Simulation summary

| formula | symmetry | case | method | remark | surface energy σ [J/m^2] |
|---|---|---|---|---|---|
| Ru3Ge7 | Im-3m | (321) surface | r2SCAN meta-GGA | - | 1.32 |
| orthorhombic TaV3C(1 0 5) | #62 | - | DFT (PBEsol) | - | 3.11 |
| tetragonal BaIn6Sn(1 0 2) | #123 | - | r2SCAN meta-GGA | perhaps lowered by a distortion | 0.47 |
| α-ThSi2(1 0 7) | - | - | r2SCAN meta-GGA | - | 0.94 |
| Ag2TiO3 | C2/c | (31-1) surface | r2SCAN meta-GGA | - | 0.61 |
| tetragonal Ra2AuScO4(0 0 1) | #123 | - | r2SCAN meta-GGA | - | 1.24 |
| monoclinic Ba15SrZr12Ti4O48(3 1 -1) | #8 | - | r2SCAN meta-GGA | - | 1.33 |
| rhombohedral ZnSnBiAs(10-14) | #160 | - | r2SCAN+rVV10 | - | 0.47 |
| trigonal Ga2S3(0001) | #164 | - | r2SCAN+rVV10 | - | 0.14 |
| orthorhombic ThGe(0 1 0) | #62 | - | r2SCAN meta-GGA | - | 1.19 |
| tetragonal BaAg2Sn2(1 0 1) | #139 | - | r2SCAN meta-GGA | - | 0.70 |
| Hf3V3N | Fd-3m | (110) surface | r2SCAN+rVV10 | - | 2.42 |
| Cu2ZnGeTe3S | Cm | (10-1) surface | r2SCAN+rVV10 | - | 0.52 |
| NiMnV4O12 | C2 | (110) surface | r2SCAN+U | - | 0.40 |
| Nd3BiO6 | R-3 | (21-31) surface | r2SCAN meta-GGA | - | 0.87 |
| Sc3SiS2 | C2/m | (131) surface | r2SCAN meta-GGA | - | 0.72 |
| tetragonal CrGeSbO6(2 1 0) | #102 | - | r2SCAN+U | may be polar | 1.64 |
| monoclinic CaBiS2I(1 0 1) | #12 | - | r2SCAN meta-GGA | - | 0.24 |
| tetragonal Nb3Mo(0 0 1) | #123 | - | r2SCAN meta-GGA | - | 2.73 |
| orthorhombic MnIr2(3 1 1) | #65 | - | r2SCAN meta-GGA | - | 2.30 |
| trigonal Hf6C(2-1-11) | #162 | - | DFT-LDA | - | 2.11 |
| rhombohedral Hf12TiN7(4-1-32) | #148 | - | r2SCAN meta-GGA | - | 1.68 |
| cubic W3Al(3 1 0) | #223 | - | r2SCAN meta-GGA | - | 3.30 |
| monoclinic Ag4In4(TeO4)(SeO4)7(1 0 -1) | #8 | - | r2SCAN meta-GGA | - | 0.38 |
| monoclinic Ca15CdGe16O48(2 2 -1) | #8 | - | r2SCAN meta-GGA | - | 1.31 |
| KLiS | P4/nmm | (001) surface | r2SCAN+rVV10 | - | 0.27 |
| rhombohedral Li2Mg3Si2(11-20) | #160 | - | r2SCAN+rVV10 | - | 0.93 |
| half-Heusler LiGaSn | F-43m | (311) surface | r2SCAN meta-GGA | - | 0.89 |
| trigonal CsCu3S2(10-13) | #164 | - | r2SCAN meta-GGA | - | 0.35 |
| perovskite YScO3(1 0 0) | - | - | r2SCAN meta-GGA | - | 1.50 |
| orthorhombic La3AlO6(1 1 0) | #36 | - | r2SCAN meta-GGA | - | 0.89 |
| Nb4ZnC2 | P63/mmc | (0001) surface | r2SCAN meta-GGA | - | 1.80 |